Computed values

[MACE-MPA-0 (machine-learned potential)] Ag₈S (Immm), initially of Imm2 symmetry: ΔE (vs. Immm phase) = 0.000 meV/atom
[MACE-MPA-0 (machine-learned potential)] InBi (P63mc): ΔE (vs. Immm phase) = 1.58 meV/atom
[r2SCAN] NiIn₃ (P6₃/mmc) (remark: doubtful: it includes the strain energy of another functional's geometry): ΔE (vs. Immm phase) = 140.1 meV/atom
[PET-OMat-S (machine-learned potential)] LiC (P-6m2): ΔE (vs. Immm phase) = 1605 meV/atom